crystal, space group, case, method, remark, heat of solution at saturation [eV], change of volume [Å³ per solute atom]
rock-salt ZrC, Fm-3m, S in dilute solid solution, r²SCAN, it replaces C, 0.76, 9.6